scalar-relativistic LDA run on an isolated pair of neutral Cu and Sn atoms, lowest electronic state found, relative to the separate atoms (remark: not checked against measurements) finished: interaction energy (0.7 Å apart) = 662.3 eV, interaction energy (0.8 Å apart) = 405.2 eV, interaction energy (0.9 Å apart) = 254.2 eV, interaction energy (1 Å apart) = 158.9 eV, interaction energy (1.1 Å apart) = 97.93 eV, interaction energy (1.2 Å apart) = 60.24 eV
scalar-relativistic r2SCAN run on isolated neutral Kr–Ir atom pair, zero of energy at infinitely separated atoms, lowest electronic state obtained (remark: not checked against measurements) finished: interaction energy (0.35 Å apart) = 9438.2 eV, interaction energy (0.4 Å apart) = 6492.1 eV, interaction energy (0.45 Å apart) = 4577.9 eV, interaction energy (0.5 Å apart) = 3256.8 eV, interaction energy (0.6 Å apart) = 1715.9 eV, interaction energy (0.7 Å apart) = 979.7 eV
scalar-relativistic ωB97M-V run on an isolated pair of neutral He and Sc atoms, lowest electronic state found, relative to the separate atoms (remark: not checked against measurements) finished: interaction energy (3.25 Å apart) = 0.058 eV, interaction energy (3.5 Å apart) = 0.030 eV
scalar-relativistic MP2 run on isolated neutral Sr–Hf atom pair, zero of energy at infinitely separated atoms, lowest electronic state obtained (remark: not checked against measurements) finished: interaction energy (1 Å apart) = 221.6 eV
scalar-relativistic PBE0 run on isolated neutral Cu–Kr atom pair, zero of energy at infinitely separated atoms, lowest electronic state obtained (remark: not checked against measurements) finished: interaction energy (1.2 Å apart) = 44.33 eV, interaction energy (1.3 Å apart) = 28.59 eV, interaction energy (1.4 Å apart) = 18.41 eV, interaction energy (1.5 Å apart) = 11.81 eV, interaction energy (1.6 Å apart) = 7.549 eV, interaction energy (1.8 Å apart) = 3.076 eV
scalar-relativistic CCSD(T) run on system of two uncharged Rb atoms in free space, zero of energy at infinitely separated atoms, lowest electronic state obtained (remark: not checked against measurements) finished: interaction energy (0.7 Å apart) = 694.0 eV, interaction energy (0.8 Å apart) = 440.1 eV, interaction energy (0.9 Å apart) = 294.4 eV, interaction energy (1 Å apart) = 202.7 eV, interaction energy (1.1 Å apart) = 141.7 eV, interaction energy (1.2 Å apart) = 101.0 eV
scalar-relativistic LDA run on isolated neutral Ti–Fe atom pair, zero of energy at infinitely separated atoms, lowest electronic state obtained (remark: not checked against measurements) finished: interaction energy (1.1 Å apart) = 20.81 eV, interaction energy (1.2 Å apart) = 7.344 eV, interaction energy (1.3 Å apart) = -0.257 eV, interaction energy (1.4 Å apart) = -4.213 eV, interaction energy (1.5 Å apart) = -6.007 eV
scalar-relativistic LDA run on isolated neutral Sc–Au atom pair, zero of energy at infinitely separated atoms, lowest electronic state obtained (remark: not checked against measurements) finished: interaction energy (2.2 Å apart) = -3.324 eV